Simulation summary

[r²SCAN] cubic Mg₃Al in Pm3̄m: E_form = 0.0 eV per atom
[r²SCAN] tetragonal NbNi₁₂Sb₃ in P4/mmm: mass density = 9.67 g/cc, energy relative to the most stable decomposition products = 38 meV/atom, cohesive energy = 4.50 eV per atom, DOS at E_F = 0.63 per eV per atom
[r²SCAN] hexagonal Sc₃RhAl₃Si₂ (112̄0) surface in P6̄2m: surface energy per unit area = 1.6 J m⁻²
[r2SCAN+rVV10] monoclinic TlPbSe₂ in C2/m: E_form = -0.4 eV per atom